DFT results

Task: estimate the PBE result for MnNi2Sb (space group P4_2/mmc, tetragonal) (remark: not the ground state; doubtful: it includes the strain energy of another functional's geometry).
Answer: total-energy difference E − E(ordered Fm-3m) 136.8 meV atom⁻¹

Task: estimate the PBEsol result for Ba2ZrSnO6 (space group P4/mmm, tetragonal) (P4/mmm configuration, 67% heteroatomic pairs).
Answer: total-energy difference E − E(ordered Fm-3m) 8.004 meV atom⁻¹

Task: estimate the PET-OMat-S (machine-learned potential) result for Ba2CuWO6 (space group P4/mmm, tetragonal) (P4/mmm configuration, 33% heteroatomic pairs).
Answer: total-energy difference E − E(ordered Fm-3m) 31.10 meV atom⁻¹

Task: estimate the optB88-vdW result for MgSr2TeO6 (space group P4/mmm, tetragonal) (P4/mmm configuration, 67% heteroatomic pairs) (remark: doubtful: it includes the strain energy of another functional's geometry).
Answer: total-energy difference E − E(ordered Fm-3m) 127.7 meV atom⁻¹

Task: estimate the PBEsol+SOC result for Cs2AgYBr6 (space group P4/mmm, tetragonal) (P4/mmm configuration, 67% heteroatomic pairs) (remark: doubtful: it includes the strain energy of another functional's geometry).
Answer: total-energy difference E − E(ordered Fm-3m) 24.64 meV atom⁻¹

Q: What does SevenNet-l3i5 (machine-learned potential) give for Ru2CoSn (space group P4/mmm, tetragonal)?
A: The total-energy difference E − E(ordered Fm-3m) is 20.80 meV atom⁻¹.

Task: estimate the r2SCAN result for LiSr2ReO6 (space group P4/mmm, tetragonal) (P4/mmm configuration, 67% heteroatomic pairs).
Answer: total-energy difference E − E(ordered Fm-3m) 213.4 meV atom⁻¹

Task: estimate the PBE result for Ca2TiSiO6 (space group P4/mmm, tetragonal) (P4/mmm configuration, 33% heteroatomic pairs) (remark: doubtful: it includes the strain energy of another functional's geometry).
Answer: total-energy difference E − E(ordered Fm-3m) 58.81 meV atom⁻¹

Q: What does PBE give for K2NaScF6 (space group P4/mmm, tetragonal) (P4/mmm configuration, 67% heteroatomic pairs)?
A: The total-energy difference E − E(ordered Fm-3m) is 55.52 meV atom⁻¹.

Q: What does HSE06 give for Ba2SnPbO6 (space group P4/mmm) (P4/mmm order with 67% unlike pairs) (remark: doubtful: it includes the strain energy of another functional's geometry)?
A: The total-energy difference E − E(ordered Fm-3m) is 3.401 meV atom⁻¹.

Q: What does PBE give for SrPbTi2O6 (space group P4/mmm, tetragonal) (P4/mmm configuration, 33% heteroatomic pairs)?
A: The total-energy difference E − E(ordered Fm-3m) is 0.496 meV atom⁻¹.

Q: What does PBEsol give for Ba2LuNbO6 (space group P4/mmm) (P4/mmm order with 33% unlike pairs) (remark: doubtful: it includes the strain energy of another functional's geometry)?
A: The total-energy difference E − E(ordered Fm-3m) is 98.61 meV atom⁻¹.